Simulation summary

WH2(O)F2 + AlH3 → WH3(O)F + AlH2F (gas-phase ligand exchange) | ωB97X-D3(BJ) | W–H internuclear separation for the new bond in the first-listed product 1.69 Å | MBO of the newly formed W–H bond in product 1 0.96 | first product's Hirshfeld charge on tungsten 0.67 e | r(Al–F) for the bond formed in the second product 1.66 Å | second-product Mayer bond order for the newly created Al–F bond 1.08 | q_Hirshfeld(Al) in product 2 0.61 e